First-principles data

Calculations on OH on F/H-terminated AlN(101̄0) (one F atop every surface Al, one H atop every surface N) (molecular adsorption, coverage 1.08 nm⁻²) with r2SCAN+rVV10 (remark: not checked against measurements; a bond of the surface opens) yield a ΔE_ads (negative means binding) of -0.87 eV. Calculations on CH3I adsorbed on Pt(111) with rev-vdW-DF2 (remark: this method missed its lab check) yield a binding energy to the surface (negative if bound) of -1.06 eV and a ΔEf (vs. CH₄(g), HI(g), H₂(g)) of -0.40 eV. With r2SCAN+rVV10, we obtain for trisilylamine adsorbed on bare monoclinic HfO2(001) (molecular adsorption, coverage 0.95 nm⁻²) (remark: not checked against measurements; the surface is metastable, as it has a lower form; at best metastable, as a reacted form is lower in r2SCAN+rVV10; a bond of the surface opens) a ΔE_ads (negative means binding) of -2.05 eV. With HSE06-D3//r2SCAN+rVV10, we obtain for SiMe3Cl adsorbed on fluorinated wurtzite ZnO(0001), with 5.6 bridging F per nm² (molecular adsorption, coverage 0.92 nm⁻²) (remark: not checked against measurements; the slab has an unscreened polarization field; at best metastable, as a reacted form is lower in r2SCAN+rVV10; a bond of the surface opens) a ΔE_ads (negative means binding) of -1.05 eV. With RPBE, we obtain for the O₂/TaC(100) adsorption system with a bare substrate (molecular adsorption, coverage 0.78 nm⁻²) (remark: the same calculation in r2SCAN+rVV10 missed its lab check; at best metastable, as a reacted form is lower in r2SCAN+rVV10) a ΔE_ads (negative means binding) of -2.23 eV. With RPBE//rev-vdW-DF2, we obtain for Si₂Cl₆ adsorbed on Si-terminated PtSi(011) (b < a < c) precovered with 17.7 Pt nm⁻² (periodic surface cell of 1.58 square nanometres) (remark: the same calculation in rev-vdW-DF2 missed its lab check on clean surfaces) a binding energy to the surface (negative if bound) of 0.57 eV. Calculations on Co(EtCp)2 adsorbed on Si-terminated CoSi2(111) precovered with 8.1 H per nm² (1.49 nm² cell) with RPBE//rev-vdW-DF2 (remark: the same calculation in rev-vdW-DF2 missed its lab check on clean surfaces; the layer has a lower arrangement that the search missed) yield a binding energy to the surface (negative if bound) of 0.00 eV. With ωB97M-V//r2SCAN+rVV10, we obtain for InMe3 adsorbed on hydroxylated monoclinic ZrO2(-111), with 2.3 terminal OH, 2.3 bridging OH and 2.3 H2O per nm² (coverage 0.75 per nm², intact) (remark: not checked against measurements; a bond of the surface opens) a ΔE_ads (negative means binding) of -1.12 eV. Calculations on SiH₂Cl₂ adsorbed on hydroxylated α-Al₂O₃(0001), with 5.1 terminal OH and 5.1 bridging OH per nm² (molecular adsorption, coverage 0.73 nm⁻²) with ωB97M-V//r2SCAN+rVV10 (remark: not checked against measurements; at best metastable, as a reacted form is lower in r2SCAN+rVV10) yield a ΔE_ads (negative means binding) of -0.60 eV. With r2SCAN+rVV10//rev-vdW-DF2, we obtain for CH₃CH(CH₃)OH adsorbed on Mo(110) with a precoverage of 4.5 N(CH₃)₂ nm⁻² (periodic surface cell of 1.12 square nanometres) (remark: the same calculation in rev-vdW-DF2 missed its lab check on clean surfaces) a binding energy to the surface (negative if bound) of -0.37 eV. Calculations on Al(C2H5)3 adsorbed on Al/Ni-terminated NiAl(110) precovered with 3.0 Me-amd per nm² (1.64 nm² cell, Me-amd: N,N'-dimethylacetamidinate) with optB88-vdW//rev-vdW-DF2 (remark: the same calculation in rev-vdW-DF2 missed its lab check on clean surfaces) yield a binding energy to the surface (negative if bound) of -0.79 eV. Calculations on ZrCl₄ on β-Si₃N₄(0001) with 6.0 Cl and 6.0 NH per nm² (molecular adsorption, coverage 0.67 nm⁻²) with HSE06-D3//r2SCAN+rVV10 (remark: not checked against measurements) yield a ΔE_ads (negative means binding) of -0.46 eV.